DFT results

La-doped antipolar orthorhombic Pbca Hf0.25Zr0.75O2 with 6.25% La on the cation sites and 1.56% charge-compensating O vacancies on the O sites, stress-free, one quasi-random Zr23Hf7La2O63 cell by r2SCAN+rVV10 → ECN of La 6.6, mean bond distance of La to its bonded neighbours 2.391 Å, ECN of Zr 6.7, mean bond distance of Zr to its bonded neighbours 2.149 Å, ECN of Hf 6.7, mean bond distance of Hf to its bonded neighbours 2.131 Å
Pca2₁ Hf0.5Zr0.5O2 with La on 6.25% and Ta on 6.25% of the cation sites, clamped to the polar phase's (001) plane at 0% biaxial strain, in its own lowest orientation, one quasi-random Hf14Zr14La2Ta2O64 cell by r2SCAN+rVV10 → ECN of La 6.8, mean bond distance of La to its bonded neighbours 2.372 Å, ECN of Hf 6.7, mean bond distance of Hf to its bonded neighbours 2.134 Å, ECN of Zr 6.7, mean bond distance of Zr to its bonded neighbours 2.148 Å